Computed values

| compound | space group | experimental value | method | result |
|---|---|---|---|---|
| MgCu2AlSi3AsP8 | P-4 | - | r²SCAN | density 3.18 g/cm³; energy above competing phases 64 meV/atom; cohesive energy 3.88 eV/atom |
| tetragonal As4Mo5 | I4/m, no. 87 | - | r²SCAN | density 8.49 g/cm³; energy above competing phases -74 meV/atom; cohesive energy 4.72 eV/atom; states at Fermi level 0.41 per eV per atom |
| rhombohedral CuNa3NbO12Ta3 | R3, no. 146 | - | r²SCAN | density 6.88 g/cm³; energy above competing phases 45 meV/atom; cohesive energy 6.25 eV/atom |
| tetragonal Al3GeP2 | I-4m2, no. 119 | - | r²SCAN | density 2.77 g/cm³; cohesive energy 3.98 eV/atom; states at Fermi level 0.125 per eV per atom |
| trigonal PdSi9 | P-3m1, no. 164 | - | r²SCAN | density 3.05 g/cm³; energy above competing phases 27 meV/atom; cohesive energy 4.69 eV/atom; states at Fermi level 0.08 per eV per atom |
| tetragonal magnesium orthotitanate | P4122, no. 91 | density = 3.52 g/cm³ (tetragonal) | r²SCAN | density 3.55 g/cm³; energy above competing phases 5 meV/atom; cohesive energy 5.94 eV/atom |
| Mn3N | P4/nmm | - | r²SCAN | density 6.34 g/cm³; energy above competing phases 14 meV/atom; cohesive energy 3.98 eV/atom; states at Fermi level 0.46 per eV per atom |
| cubic Cu3HfSe4 | P-43m, no. 215 | - | r²SCAN | density 6.18 g/cm³; energy above competing phases 74 meV/atom; cohesive energy 4.15 eV/atom; states at Fermi level 0.96 per eV per atom |
| Hf7Zr8WO32 | I-42m | - | r²SCAN | density 8.32 g/cm³; energy above competing phases 63 meV/atom; cohesive energy 7.54 eV/atom |
| monoclinic Ca2O10PtSi2Ti | Pc, no. 7 | - | r²SCAN | density 4.82 g/cm³; energy above competing phases 26 meV/atom; cohesive energy 6.04 eV/atom |
| KLiAgSbSeS3 | P1 | - | r2SCAN+rVV10 | density 3.77 g/cm³; energy above competing phases 25 meV/atom; cohesive energy 3.29 eV/atom |
| orthorhombic B2Mo2Pd | Pmmn, no. 59 | - | r²SCAN | density 9.45 g/cm³; energy above competing phases 52 meV/atom; cohesive energy 5.92 eV/atom; states at Fermi level 0.50 per eV per atom |
| orthorhombic indium oxyfluoride | Pmmn, no. 59 | InOF (Fddd): density = 6.6 g/cm³ | rev-vdW-DF2 | density 6.25 g/cm³; energy above competing phases 59 meV/atom |
| gamma′-vanadium pentoxide | Pnma, no. 62 | V2O5 (Pmmn): density = 3358 kg/m³ | r2SCAN+U | density 3.13 g/cm³; energy above competing phases 19 meV/atom |
| cubic Mn2NiSn | F-43m, no. 216 | - | r²SCAN | density 8.04 g/cm³; energy above competing phases 58 meV/atom; cohesive energy 3.71 eV/atom; states at Fermi level 0.57 per eV per atom |
| orthorhombic InLiNa4O4 | Pmmn, no. 59 | - | r²SCAN | density 3.27 g/cm³; energy above competing phases 57 meV/atom; cohesive energy 3.57 eV/atom |